{"formula": "La2AlSb4", "sg": "P-4m2", "case": "(100) facet, top layer LaAlSb2, then LaSb2", "xc": "r2SCAN+rVV10", "vacuum work function [eV]": 4.31}